Computed values

NiBiO4 (I41md), (110) surface, 9.5 Å film | r2SCAN | average nearest-neighbor distance: 1.911 Å | film thickness measured between the outermost atomic centers: 9.033 Å | minimum interatomic distance: 1.821 Å
Al₅Ni, slab model of the (110) surface, around 8 Å in thickness | r2SCAN | density of states within about 0.2 eV of the Fermi energy: 0.444 states/eV per atom